Computed values

According to r2SCAN, tetragonal Zr2CsN3 (I4/mmm, no. 139) has a D_calc of 5.98 g/cm^3, an E_compound − E_competing phases of 22 meV atom⁻¹ and a cohesive energy of 5.81 eV per atom.

According to r2SCAN, the He_i defect in hexagonal CrCa3N3 (P63/m, no. 176) (remark: in a cell of 14 atoms) has a binding energy of a single interstitial He atom of -0.65 eV and a relaxation volume of one He interstitial of -0.5 Å^3.

According to r²SCAN+rVV10, trigonal Ti2CaN3 (P-3m1, no. 164) has an E_surf for the lowest-energy termination of the most easily formed face of 1.28 J m-2 and a WF of the most easily formed facet in its most stable termination of 2.44 eV.

At the r2SCAN level, triclinic Zr12N16H (P1, no. 1) (ISPIN = 1) shows a ΔE_f of -1.6 eV per atom.

According to r2SCAN, L12 PtFe3 has a ΔE_f of -0.2 eV per atom.

According to r2SCAN, Ag5V2O8 (P-4) has a largest atomic magnetic moment of 0.19 μB, a saturation magnetic polarisation J_s of 0.05 T, an absolute DOS spin polarization at E_F of 59 % and a ferromagnetic stabilization energy relative to the lowest competing magnetic order of 7 meV per magnetic atom.

At the r2SCAN level, the (311) face of cubic TaCoSr2O6 (Fm-3m, no. 225) (ISPIN = 1) (remark: may be polar) shows a surface energy of 2.1 J m-2.

At the r2SCAN level, orthorhombic ZrSi7 (Cmcm, no. 63) shows a V/N of 19 A^3/atom.